First-principles data

Crystal & Space group & System & Theory & Remark & Result \\
\hline
ZrB2 & P6/mmm & Bi on Zr's site & RPBE on r2SCAN geometries & not checked against measurements; may not be converged with the cell's size & solution energy of Bi relative to bulk Bi and bulk Zr 7.99 eV \\
AuAl$_2$ & Fm$\bar{3}$m, cubic & substitutional Cr on the Au site & PBEsol on r2SCAN geometries & not checked against measurements & solution energy of Cr relative to bulk Cr and bulk Au 3.29 eV \\
added Rh atom in a-HfAl$_2$O$_5$ & - & charge state +1, E$_F$ at midgap, averaged over the lowest-energy site of each cell & PBEsol on r2SCAN geometries & not checked against measurements; a learned potential made the glass; the glass settled further in some cells & incorporation energy with respect to bulk Rh 2.47 eV; solution energy relative to a free rhodium atom -4.20 eV \\
Mo$_2$C & Pbcn, orthorhombic & Sb in an interstitial position & optB86b-vdW on r2SCAN geometries & not checked against measurements & heat of solution of Sb from bulk antimony 7.24 eV \\
non-crystalline MgAl$_2$O$_4$ & - & one N2 molecule, lowest-energy solute site in one amorphous cell, centred 2.54 Å from the nearest atom of the solute-free host, minimum solute–host separation r(N–Mg) = 2.45 Å & r2SCAN+rVV10 & not checked against measurements; a learned potential made the glass & E(host + dissolved gas) − E(host) − E(free gas) 0.47 eV; vibrational zero-point contribution to the solution energy E$_{sol}$ 0.07 eV \\
added Ag atom in a-AlN & - & charge state -1, E$_F$ at midgap, averaged over the lowest-energy site of each cell & r2SCAN+rVV10 on r2SCAN geometries & not checked against measurements; a learned potential made the glass & incorporation energy with respect to bulk Ag 2.73 eV; solution energy relative to a free silver atom -0.44 eV \\
TiSi & Pnma, orthorhombic & Ga in an interstitial position & PBEsol on r2SCAN geometries & not checked against measurements; it pushes an atom of Si off its site & heat of solution of Ga from bulk gallium 3.99 eV \\
RuTi & Pm$\bar{3}$m, cubic & substitutional Ge on the Ti site, Δμ$_i$ ≤ 0 and vacancy E$_f$ ≥ 0 as the only bounds on the rich limits, no limits from other compounds & PBEsol on r2SCAN geometries & not checked against measurements & solution energy of Ge under Ru-rich conditions, relative to bulk Ge -1.24 eV; solution energy of Ge under Ti-rich conditions, relative to bulk Ge 0.27 eV \\
TiAlN$_2$ & I4$_1$/amd, tetragonal & Re in an interstitial position, chemically ordered alloy & PBEsol on r2SCAN geometries & not checked against measurements & heat of solution of Re from bulk rhenium 11.02 eV \\
added Li atom in a-W$_{36}$Si$_{14}$N$_{50}$ & - & relaxation started from the biggest holes in the network, averaged over sites & PBEsol on r2SCAN geometries & not checked against measurements; a learned potential made the glass; an estimate, as the glass settled further at some sites & incorporation energy with respect to bulk Li -1.73 eV \\
RhSi & Pnma & interstitial Be & optB86b-vdW on r2SCAN geometries & not checked against measurements & heat of solution of Be from bulk beryllium 0.28 eV \\
TiTaN$_2$ & I4$_1$/amd, tetragonal & substitutional Bi on the N site, chemically ordered alloy & optB86b-vdW on r2SCAN geometries & not checked against measurements & heat of solution of bismuth (references: bulk Bi, N$_2$) 12.03 eV \\
added Fe atom in a-Si$_3$N$_4$ & - & charge state +2, E$_F$ at midgap, averaged over the lowest-energy site of each cell & r2SCAN meta-GGA & not checked against measurements; a learned potential made the glass; the guest binds to a flaw of the glass in some cells & incorporation energy with respect to bulk Fe 2.06 eV; solution energy relative to a free iron atom -2.57 eV \\
NbAl$_3$ & I4/mmm, tetragonal & substitutional Pd on the Al site, most stable of the symmetry-inequivalent sites, chemical-potential limits from the pure elements or the onset of spontaneous vacancies, other compounds neglected & PBEsol on r2SCAN geometries & not checked against measurements & solution energy of Pd under Nb-rich conditions, relative to bulk Pd -0.84 eV; solution energy of Pd under Al-rich conditions, relative to bulk Pd -0.27 eV \\
added In atom in a-Y$_2$O$_3$ & - & charge state +3, E$_F$ at midgap, averaged over the lowest-energy site of each cell & r2SCAN+rVV10 on r2SCAN geometries & not checked against measurements; a learned potential made the glass & incorporation energy with respect to bulk In 0.11 eV; solution energy relative to a free indium atom -2.54 eV \\
added Co atom in a-Ge$_2$As$_3$Se$_5$ & - & charge state +3, E$_F$ at midgap, averaged over the lowest-energy site of each cell & HSE06 on r2SCAN geometries & not checked against measurements; a learned potential made the glass; an electronic state is unsure; the guest binds to a flaw of the glass in some cells; charge or spin leaves the guest in some cells & solution energy relative to a free cobalt atom -1.35 eV \\
added Mo atom in a-Y$_2$Si$_2$O$_7$ & - & charge state +4, E$_F$ at midgap, averaged over the lowest-energy site of each cell & HSE06 on r2SCAN geometries & not checked against measurements; a learned potential made the glass & solution energy relative to a free molybdenum atom -2.92 eV \\
Nb$_4$N$_3$ & I4/mmm, tetragonal & substitutional Li on the Nb site, most stable of the symmetry-inequivalent sites, chemical-potential limits from the pure elements or the onset of spontaneous vacancies, other compounds neglected & r2SCAN meta-GGA & not checked against measurements & solution energy of Li under Nb-rich conditions, relative to bulk Li -0.03 eV; solution energy of Li under N-rich conditions, relative to bulk Li -1.66 eV \\
TaC & Fm$\bar{3}$m, cubic & Os in an interstitial position & optB86b-vdW on r2SCAN geometries & not checked against measurements & heat of solution of Os from bulk osmium 10.12 eV \\
V$_2$AlC & P6$_3$/mmc, hexagonal & substitutional Os on the Al site & PBEsol on r2SCAN geometries & not checked against measurements & solution energy of Os relative to bulk Os and bulk Al 0.85 eV \\
OsAl & Pm$\bar{3}$m, cubic & substitutional Au on the Os site & PBEsol on r2SCAN geometries & not checked against measurements & solution energy of Au relative to bulk Au and bulk Os -0.38 eV \\
Pd$_2$Si & P$\bar{6}$2m, hexagonal & substitutional Mg on the Pd site, most stable of the symmetry-inequivalent sites, chemical-potential limits from the pure elements or the onset of spontaneous vacancies, other compounds neglected & PBEsol on r2SCAN geometries & not checked against measurements & solution energy of Mg under Pd-rich conditions, relative to bulk Mg 0.10 eV; solution energy of Mg under Si-rich conditions, relative to bulk Mg -1.05 eV \\
NbSi$_2$ & P6$_2$22, hexagonal & substitutional Pt on the Si site & optB86b-vdW on r2SCAN geometries & not checked against measurements & solution energy of Pt relative to bulk Pt and bulk Si 0.78 eV \\
an extra Rh atom in amorphous silicon oxycarbide with 9% C and no H & - & charge +1, Fermi level at mid-gap, mean over cells' lowest sites & DD-PBE0 on r2SCAN geometries & not checked against measurements; the glass is a bond-switching model; this method may prefer other sites & solution energy relative to a free rhodium atom -1.39 eV \\